Simulation summary

LaCu4AsP2 (space group P4/nmm), neutral La vacancy, 32-atom host supercell, chemical potentials taken from the elemental phases
functional: HSE06 hybrid DFT
remark: doubtful: it includes the strain energy of another functional's geometry
defect formation enthalpy ΔHf: 4.2 eV

Pt7PdGe3Si5 (space group Pm), neutral Pt vacancy (next to 1 Ge, 4 Pt and 5 Si), 32-atom host supercell, chemical potentials taken from the elemental phases
functional: HSE06 hybrid DFT
remark: doubtful: it includes the strain energy of another functional's geometry
defect formation enthalpy ΔHf: 2.4 eV

cobalt monoselenide (space group P-3m1), Te at the Se position, 1 out of 18
functional: MGGAC
N(E) within ~0.4 eV of EF: 0.950 states/eV per atom

Ti3MoC4 (space group C2/m)
functional: r2SCAN meta-GGA
formation enthalpy: -0.8 eV atom⁻¹

NbTe3 (space group P21/m)
functional: rev-vdW-DF2
formation enthalpy: -0.3 eV atom⁻¹

hexagonal gadolinium sesquioxide (space group P-3m1), Ti at the Gd position, 1 out of 12
functional: r2SCAN meta-GGA
total magnetic moment per cell: 78 Bohr magnetons
maximum local spin moment: 6.772 Bohr magnetons

HfFe4Ge6 (space group I-42m)
functional: PET-OMat-S (machine-learned potential)
elastic modulus C44: 102.7 GPa
Poisson's ratio (Hill): 0.261
polycrystalline longitudinal sound velocity: 5.568 km s⁻¹
speed of sound (shear waves, polycrystal): 3.165 km s⁻¹
Debye temperature ΘD from the average sound velocity: 425.2 K

InSn (space group Pmmn), (001)-oriented surface, 20.1 Å thick layer
functional: GGA-PBEsol
γ_surf: 0.5 J m⁻²

aluminium diboride, (10-11)-oriented slab, about 10 Å thick, with indium in place of the outermost aluminum
functional: GGA-PBEsol
remark: doubtful
work function Φ: 3.4 eV

BaCaPt3Cu (space group R3m)
functional: r²SCAN+SOC
N(E) within ~0.4 eV of EF: 0.454 states/eV per atom
mixing enthalpy with respect to R-3m Ca2Pt3Cu and R-3m Ba2Pt3Cu: 44.81 meV/atom

SrAgBi (space group P4/nmm), (001)-oriented surface, 22.5 Å thick layer
functional: HSE06 hybrid DFT
calculated energy gap: 0.0 eV

LaNiGe2 (space group Pnma), (001)-oriented surface, 15.7 Å thick layer
functional: r2SCAN meta-GGA
work function Φ: 3.8 eV

Mg2FeRh4Ge (space group P4/mmm), neutral Ge vacancy, 32 atoms/cell
functional: r2SCAN meta-GGA
average outward displacement of the defect's nearest neighbors: 0.071 Å
largest displacement of a host atom: 0.090 Å

trisilver tetroxide (space group P21/c), (010)-oriented surface, 4.6 Å thick layer
functional: DFT-LDA
N(E) within ~0.2 eV of EF: 0.859 states/eV per atom

Rh2Cd5 (space group Pbam)
functional: r²SCAN+SOC
N(E) within ~0.4 eV of EF: 0.373 states/eV per atom

Ge4Si3 (space group I-4m2)
functional: B3PW91
calculated largest gap near EF: 1.407 eV
calculated energy gap between occupied and unoccupied states: 1.407 eV

HfZrSbAs (space group P-3m1), (11-20)-oriented surface, 9.7 Å thick layer
functional: HSE06 hybrid DFT
calculated energy gap: 0.0 eV

Pd6CuZn2 (space group Fmmm), neutral H interstitial, 27 atoms/cell
functional: HSE12s
N(E) within ~0.4 eV of EF: 0.246 states/eV per atom

MgGeF4 (space group P1), two-dimensional crystal, N = 2 layers
functional: rVV10
cleavage energy: 0.4 J m⁻²

La2RuSi (space group R3m), (11-20) surface, 8.4 Å film
functional: r²SCAN+SOC
N(E) within ~0.2 eV of EF: 1.051 states/eV per atom

Na3InCl6 (space group R-3), neutral Na interstitial, 30-atom cell
functional: r2SCAN meta-GGA
largest displacement of a host atom: 0.560 Å

InGa4Al (space group C2/m), (010)-oriented surface, 9.6 Å thick layer
functional: DFT-LDA
work function Φ: 4.4 eV

fluorite-type PtSn2
functional: DFT-LDA
remark: doubtful: it includes the strain energy of another functional's geometry
formation enthalpy: -0.5 eV atom⁻¹

KNaPH (space group P3m1)
functional: HISS
conduction-band effective mass: 0.32 m0